Calculated properties

Calculations on Mg₂PbSiSb₄ (space group I-4) (-0.8% biaxial strain in the (001) plane) with PBEsol (remark: without LO-TO splitting) yield a highest Γ-point phonon frequency of 327 cm⁻¹.
Calculations on HfNbSi4C6 (space group Cm) with r2SCAN (remark: without LO-TO splitting) yield a highest Γ-point phonon frequency of 798 cm⁻¹.
With PET-OMAD-S (machine-learned potential), we obtain for InNiSb (space group F-43m) (remark: without LO-TO splitting) a highest Γ-point phonon frequency of 159 cm⁻¹.
Calculations on Ni3Si (space group Pm-3m) (+4.5% shear strain between [110] and [001]) with HSE12s (remark: without LO-TO splitting) yield a highest Γ-point phonon frequency of 348 cm⁻¹.